First-principles data

Calculations on LuScSi<sub>2</sub>O<sub>7</sub> (space group No. 5) ((100) plane strained biaxially by +3.6%) with optB88-vdW (remark: doubtful) yield a directionally averaged hole effective mass (harmonic mean) of 3.876 m_e.
With DFT-PBE, we obtain for 24R-SiC (space group R3m) (at 8 GPa) a directionally averaged hole effective mass (harmonic mean) of 0.633 m_e. In experiments on SiC (6H, P63mc), the hole mass is 1 m_e (p-type, Hall measurements).
Calculations on Cu<sub>3</sub>TeS<sub>3</sub>Cl (space group No. 160) ((10-10) plane strained biaxially by -2.4%) with PW91 (remark: doubtful) yield a directionally averaged hole effective mass (harmonic mean) of 0.981 m_e.
Calculations on ordered AgTa<sub>0.5</sub>Nb<sub>0.5</sub>O<sub>3</sub> (space group No. 146) ((0001) plane strained biaxially by +2%) with DFT-PBEsol yield a directionally averaged hole effective mass (harmonic mean) of 2.064 m_e, an E<sub>strained</sub> − E<sub>unstrained</sub> of 6.425 meV per atom and a mean in-plane stress (negative in compression) of 4.413 GPa.
Calculations on Zn<sub>3</sub>Cd<sub>4</sub>SeTe<sub>6</sub> (space group No. 8) with PBE+D3 yield a directionally averaged hole effective mass (harmonic mean) of 0.182 m_e.
Calculations on ordered Zr<sub>0.5</sub>Ti<sub>0.5</sub>O<sub>2</sub> (space group No. 12) ((001) plane strained biaxially by -1.5%) with DFT-PBEsol (remark: doubtful) yield a directionally averaged hole effective mass (harmonic mean) of 2.045 m_e.
With DFT-PBE, we obtain for Ba6TiSiO10 (space group I-42m) (remark: doubtful) a directionally averaged hole effective mass (harmonic mean) of 1.145 m_e.
With r2SCAN+D3(BJ)-ATM, we obtain for K<sub>5</sub>CuSb<sub>2</sub> (space group No. 166) (remark: doubtful) a directionally averaged hole effective mass (harmonic mean) of 1.152 m_e.
With PBE+D3(BJ), we obtain for GeSi<sub>2</sub>O<sub>6</sub> (space group No. 5) (ε_[100] = -1.2%, uniaxial) (remark: doubtful) a directionally averaged hole effective mass (harmonic mean) of 3.427 m_e.
With DFT-PBE, we obtain for YScAl<sub>4</sub>N<sub>6</sub> (space group No. 8) ((001) plane strained biaxially by +0.75%) a directionally averaged hole effective mass (harmonic mean) of 0.501 m_e, an E<sub>strained</sub> − E<sub>unstrained</sub> of 0.843 meV per atom and a mean in-plane stress (negative in compression) of 1.876 GPa.
With DFT-PBEsol, we obtain for a freestanding sheet of ordered In<sub>0.75</sub>Ga<sub>0.25</sub>Te<sub>0.5</sub>Se<sub>0.5</sub> (uniaxially strained in-plane by -1%, normal to a shortest lattice vector) (remark: doubtful) a directionally averaged hole effective mass (harmonic mean) of 0.237 m_e.
With rSCAN, we obtain for cubic SrTiO<sub>3</sub> (space group No. 221) (remark: doubtful) a directionally averaged hole effective mass (harmonic mean) of 1.156 m_e.